Computed values

With SevenNet-l3i5 (machine-learned potential), we obtain for Ta2Nb2Ru(1 1 0) (I4/mmm, no. 139) (thickness t = 6.8 Å) a specific surface energy of 2.02 J/m2. With HSE06, we obtain for Pd2AgSb(1 1 0) (Fm-3m, no. 225) (thickness t = 11.4 Å) (remark: doubtful: it includes the strain energy of another functional's geometry) a specific surface energy of 0.81 J/m2. Calculations on Ag2Zn8Ga(0 0 1) (C2/m, no. 12) (thickness t = 19.0 Å) with HSE06 (remark: doubtful: it includes the strain energy of another functional's geometry) yield a specific surface energy of 0.90 J/m2. With PBEsol, we obtain for the (11-20) surface of O3-NaCoO2 (R-3m) (4.3 Å film) (remark: doubtful) a specific surface energy of 1.44 J/m2. Calculations on Ba4P2O(1 1 0) (Cmce, no. 64) (thickness t = 6.5 Å) with PET-MAD-S 1.6 (machine-learned potential) yield a specific surface energy of 0.52 J/m2. Calculations on the (010) surface of Sr2CdO3 (Immm) (10.1 Å film) with r²SCAN yield a specific surface energy of 0.61 J/m2. Calculations on SrZrO3(0 0 1) (C2/c, no. 15) (thickness t = 11.1 Å) with r2SCAN+D3(BJ) yield a specific surface energy of 1.22 J/m2. Calculations on NbO-type WN(1 1 0) (thickness t = 6.7 Å) with PBEsol yield a specific surface energy of 3.74 J/m2. Calculations on FeCoPt4Ni2(1 0 0) (I4/mmm, no. 139) (thickness t = 5.7 Å) with HSE06 (remark: doubtful: it includes the strain energy of another functional's geometry) yield a specific surface energy of 1.97 J/m2. Calculations on the (100) surface of Hf4VN4 (I4/m) (3.4 Å film) with r2SCAN+SOC (remark: doubtful: it includes the strain energy of another functional's geometry) yield a specific surface energy of 2.02 J/m2. Calculations on the (100) surface of Sn5Se5S (C2/m) (6.1 Å film) with HSE12s (remark: doubtful: it includes the strain energy of another functional's geometry) yield a specific surface energy of 0.54 J/m2. With HSE06, we obtain for perovskite NaFeF3(1 0 0) (thickness t = 5.7 Å) a specific surface energy of 0.42 J/m2. Calculations on La2PtCuGe4(0 1 0) (Amm2, no. 38) (thickness t = 8.7 Å) with HSE06 (remark: doubtful: it includes the strain energy of another functional's geometry) yield a specific surface energy of 1.18 J/m2. With PET-OMat-S+D3(BJ) (machine-learned potential), we obtain for the (110) surface of SrCaGe (F-43m) (7.8 Å film) a specific surface energy of 0.73 J/m2. Calculations on V8Ni(1 0 0) (I4/mmm, no. 139) (thickness t = 8.7 Å) with r²SCAN (remark: doubtful: the cells may be in different spin or electronic states, so their differences needn't come from the stated change) yield a specific surface energy of 3.13 J/m2. Calculations on Ra2SrPo3(10-10) (P-3m1, no. 164) (thickness t = 4.4 Å) with TM (remark: doubtful: it includes the strain energy of another functional's geometry) yield a specific surface energy of 0.67 J/m2. Calculations on BaCdS2(0 0 1) (Pnma, no. 62) (thickness t = 6.9 Å) with HISS (remark: doubtful: it includes the strain energy of another functional's geometry) yield a specific surface energy of 0.49 J/m2. Calculations on Mg6In2N(1 1 1) (Fm-3m, no. 225) (thickness t = 15.3 Å) with HSEsol (remark: doubtful: it includes the strain energy of another functional's geometry) yield a specific surface energy of 0.67 J/m2. With HISS, we obtain for Ti2Nb2C3N(11-20) (R-3m, no. 166) (thickness t = 7.7 Å) (remark: doubtful: it includes the strain energy of another functional's geometry) a specific surface energy of 3.50 J/m2. With BLYP, we obtain for the (110) surface of La8PtAu2 (C2/m) (10.0 Å film) (remark: doubtful: it includes the strain energy of another functional's geometry) a specific surface energy of 0.67 J/m2. Calculations on YAgAl(10-10) (P-62m, no. 189) (thickness t = 18.6 Å) with WC (remark: doubtful: it includes the strain energy of another functional's geometry) yield a specific surface energy of 1.52 J/m2. Calculations on TiBi4(0 0 1) (C2/c, no. 15) (thickness t = 6.8 Å) with HISS (remark: doubtful: it includes the strain energy of another functional's geometry) yield a specific surface energy of 0.17 J/m2. Calculations on ScGeSe(1 0 0) (P4/nmm, no. 129) (thickness t = 7.3 Å) with HSE06 (remark: doubtful: it includes the strain energy of another functional's geometry) yield a specific surface energy of 0.76 J/m2. With LDA, we obtain for the (11-20) surface of InAl2P2Sb (P3m1) (6.1 Å film) (remark: doubtful: it includes the strain energy of another functional's geometry) a specific surface energy of 0.69 J/m2. With SevenNet-0 (machine-learned potential), we obtain for Cd3O2Cl2(0 1 0) (P21/c, no. 14) (thickness t = 10.1 Å) a specific surface energy of 0.42 J/m2. With LDA, we obtain for NiCu3Al3(11-20) (R3m, no. 160) (thickness t = 6.7 Å) (remark: doubtful: it includes the strain energy of another functional's geometry) a specific surface energy of 1.64 J/m2. Calculations on SrYGa4(1 0 0) (I-4m2, no. 119) (thickness t = 6.3 Å) with HSE06 (remark: doubtful: it includes the strain energy of another functional's geometry) yield a specific surface energy of 1.05 J/m2. Calculations on Mg6Pd2Zn(11-20) (P-3m1, no. 164) (thickness t = 4.6 Å) with rev-vdW-DF2 (remark: doubtful: it includes the strain energy of another functional's geometry) yield a specific surface energy of 0.79 J/m2. With HSE06, we obtain for BaAg2InSe4(1 0 0) (I-42m, no. 121) (thickness t = 7.2 Å) (remark: doubtful: it includes the strain energy of another functional's geometry) a specific surface energy of 0.33 J/m2. Calculations on TaNb5Mo6(0 0 1) (Immm, no. 71) (thickness t = 20.3 Å) with HSE06 (remark: doubtful: it includes the strain energy of another functional's geometry) yield a specific surface energy of 2.89 J/m2. Calculations on the (001) surface of Cs2PuO2Cl4 (C2/m) (11.8 Å film) with vdW-DF2 (remark: doubtful: it includes the strain energy of another functional's geometry) yield a specific surface energy of 0.14 J/m2. With r²SCAN, we obtain for BaMgO2(0 0 1) (Pnma, no. 62) (thickness t = 12.0 Å) (remark: doubtful: it includes the strain energy of another functional's geometry) a specific surface energy of 0.93 J/m2.